{"compound": "monoclinic H2LiN", "space_group": "C2/c", "system": "sheet, 2 layers", "method": "rVV10", "electron affinity [eV]": 1.90}
{"compound": "(100) orthorhombic sodium nickel oxide surface", "space_group": "Pmmn", "system": "5.6 Å film", "method": "HSE12", "remark": "doubtful: this k-mesh is coarse for a metal", "electron affinity [eV]": 3.07}
{"compound": "chromium selenide bromide", "system": "point defect S_Se in a sheet, 1 in 12", "method": "HSE06", "electron affinity [eV]": 5.43}
{"compound": "RbGeVCl6", "space_group": "P312", "system": "(11-20) surface, 9.8 Å film", "method": "HSE06", "electron affinity [eV]": 5.04}
{"compound": "(100) orthorhombic germanium dioxide surface", "space_group": "Pnma", "system": "7.2 Å film", "method": "r2SCAN", "electron affinity [eV]": 4.06}
{"compound": "TlI-type thallium bromide", "system": "sheet, 2 layers", "method": "TM", "electron affinity [eV]": 2.58}
{"compound": "rhombohedral uranyl fluoride", "space_group": "R-3m", "system": "sheet, 3 layers", "method": "HSE06+D3(BJ)", "electron affinity [eV]": 5.26}
{"compound": "Ag2GeSSe2", "space_group": "Cmc21", "system": "(010) surface, 10.7 Å film", "method": "PBEsol", "electron affinity [eV]": 4.76}
{"compound": "(110) orthorhombic BaPdS2 surface", "space_group": "Cmcm", "system": "5.7 Å film", "method": "HSE06", "electron affinity [eV]": 2.44}
{"compound": "RbAuS2", "space_group": "P4/mbm", "system": "(101) surface, 14.5 Å film", "method": "optB88-vdW", "electron affinity [eV]": 3.39}
{"compound": "(100) orthorhombic copper indium telluride surface", "space_group": "Pmn21", "system": "6.6 Å film", "method": "HSE06", "electron affinity [eV]": 4.08}
{"compound": "monoclinic Sb6Se4Te5", "space_group": "C2/m", "system": "sheet, 1 layer", "method": "HISS", "electron affinity [eV]": 4.51}
{"compound": "(001) tetragonal potassium uranate surface", "space_group": "I4/mmm", "system": "19.8 Å film", "method": "PBEsol+SOC", "electron affinity [eV]": 2.02}
{"compound": "trigonal Al2Mg2Se5", "space_group": "P-3m1", "system": "sheet, 1 layer", "method": "r2SCAN", "electron affinity [eV]": 3.11}
{"compound": "(11-20) trigonal AlN2Sc surface", "space_group": "P3m1", "system": "8.3 Å film", "method": "HSE06", "electron affinity [eV]": 1.78}
{"compound": "In4AlAsSb4", "space_group": "Imm2", "system": "(100) surface, 9.0 Å film", "method": "HSE06", "electron affinity [eV]": 3.76}
{"compound": "HfSe6SnZr", "system": "sheet", "method": "r2SCAN", "electron affinity [eV]": 5.71}
{"compound": "(11-20) trigonal RbSTl surface", "space_group": "P3m1", "system": "10.7 Å film", "method": "r2SCAN", "electron affinity [eV]": 2.00}
{"compound": "(100) tetragonal Cl5NiRb2 surface", "space_group": "I4mm", "system": "17.6 Å film", "method": "HSE06", "electron affinity [eV]": 5.84}
{"compound": "(010) triclinic Br3CsIn surface", "space_group": "P-1", "system": "7.5 Å film", "method": "r2SCAN", "electron affinity [eV]": 2.62}
{"compound": "(100) orthorhombic Mg2N3Ta surface", "space_group": "Cmc21", "system": "15.2 Å film", "method": "r2SCAN", "electron affinity [eV]": 1.64}
{"compound": "Hf2PtSe10Sn2", "system": "sheet", "method": "HSE06", "electron affinity [eV]": 4.75}
{"compound": "(10-11) rhombohedral strontium titanate surface", "space_group": "R-3", "system": "13.3 Å film", "method": "r2SCAN", "electron affinity [eV]": 0.83, "experiment": "SrTiO3 (Pm-3m): electron affinity = 3.9 eV"}
{"compound": "(010) monoclinic AsGeNSr2 surface", "space_group": "P21/m", "system": "3.9 Å film", "method": "mBEEF", "electron affinity [eV]": 2.81}
{"compound": "(10-11) trigonal CHf2N4 surface", "space_group": "P-3m1", "system": "11.3 Å film", "method": "vdW-DF-C09", "electron affinity [eV]": 2.90}
{"compound": "(001) triclinic potassium tribromide surface", "space_group": "P-1", "system": "14.0 Å film", "method": "N12-SX", "electron affinity [eV]": 3.83}
{"compound": "InGa2As2Sb", "space_group": "I-4m2", "system": "(100) surface, 10.5 Å film", "method": "optPBE-vdW", "electron affinity [eV]": 4.37}
{"compound": "(100) orthorhombic BeS2Zn surface", "space_group": "Pmn21", "system": "10.8 Å film", "method": "r2SCAN", "electron affinity [eV]": 2.99}
{"compound": "(001) orthorhombic O3RuY surface", "space_group": "Pnma", "system": "10.2 Å film", "method": "HSE06", "remark": "doubtful: a missing or small moment may come from starting with too little spin, or none", "electron affinity [eV]": 3.86}
{"compound": "monoclinic HfS6SnTi", "space_group": "Cm", "system": "sheet, 3 layers", "method": "HISS", "remark": "doubtful", "electron affinity [eV]": 5.63}
{"compound": "rhombohedral Bi2S2Te", "space_group": "R3m", "system": "sheet, 1 layer", "method": "sX-LDA", "remark": "doubtful", "electron affinity [eV]": 5.44}
{"compound": "(100) tetragonal Hg3Se4Zn surface", "space_group": "I-42m", "system": "6.0 Å film", "method": "GAM", "electron affinity [eV]": 4.63}